B/P co-doped amorphous silica (3 B and 2 P per 14 Si, Si₂₈B₆P₄O₇₅ supercell), reaction P=O + H2 → P(H)-OH of one molecule with one P=O bond, at one 1.46 Å bond picked for a low transition state, with the attacked P bonded to O at 1.46, O at 1.55, O at 1.57 and O at 1.57 Å, and the double bond's O to 1 P, with the molecule beside it, before it reacts
functional: r²SCAN+rVV10
remark: the glass is a bond-switching model
Bader atomic charge Q of the attacked phosphorus centre: 3.77 e
AIM charge on the O of the double bond: -1.49 e
QTAIM charge of the molecule's attacking H atom: -0.01 e
Bader charge q(H) of the transferred atom: 0.02 e